First-principles data

| crystal | space group | functional | remark | maximum zone-center phonon frequency (no LO-TO splitting) [cm^-1] |
|---|---|---|---|---|
| rhombohedral AlAsGaSb | #160 | DFT-PBEsol | without LO-TO splitting | 352 |
| In2GaSe3 | Cm | PET-OMat-S+D3(BJ) (machine-learned potential) | without LO-TO splitting | 256 |
| Ga5P3As2 | R3m | PET-MAD-S 1.6 (machine-learned potential) | without LO-TO splitting | 374 |
| CoCu3Sn4 | P-3m1 | SevenNet-l3i5 (machine-learned potential) | without LO-TO splitting | 235 |
| cubic Cu4OS | #215 | DFT-PBEsol | without LO-TO splitting | 603 |
| orthorhombic AlIn2P2Sb | #44 | DFT-PBEsol | without LO-TO splitting | 368 |
| tetragonal InKS2 | #122 | DFT-PBEsol | without LO-TO splitting | 339 |
| cubic Ag3V | #221 | MACE-MPA-0 (machine-learned potential) | without LO-TO splitting | 142 |
| orthorhombic AsPRu2 | #26 | MACE-MPA-0 (machine-learned potential) | without LO-TO splitting | 419 |
| CdZn4STe4 | Imm2 | PET-MAD-S 1.6 (machine-learned potential) | without LO-TO splitting | 295 |
| CoNiB | Ima2 | PET-OMat-S (machine-learned potential) | without LO-TO splitting | 505 |
| orthorhombic Al2N5Sc3 | #71 | PET-OMat-S+D3(BJ) (machine-learned potential) | without LO-TO splitting | 712 |